Calculated properties

## Ba2CaSrTaNbO9 (P3m1)
AM05 results
remark: doubtful: the cell and its end members may not have kept one structure
excess enthalpy over a mechanical mixture of P3m1 Ba3SrTaNbO9 and P3m1 Ca3SrTaNbO9: 18.81 meV atom⁻¹